Simulation summary

Task: estimate the r²SCAN+rVV10 shifted to the HSE06 gap result for trigonal Bi3TeCl7 (space group P3m1).
Answer: static index of refraction (electronic only) 2.28, ion-clamped dielectric constant 5.18, optical constant n at 589 nm 2.43, long-wavelength refractive-index anisotropy 0.072, optical anisotropy Δn (589 nm) 0.095 and Vd 11

Q: What does r²SCAN+rVV10 shifted to the HSE06 gap give for C11H16ClNO3 (space group P-1)?
A: The static index of refraction (electronic only) is 1.79, the ion-clamped dielectric constant is 3.20, the optical constant n at 589 nm is 1.87, the long-wavelength refractive-index anisotropy is 0.391, the optical anisotropy Δn (589 nm) is 0.473 and the Vd is 11.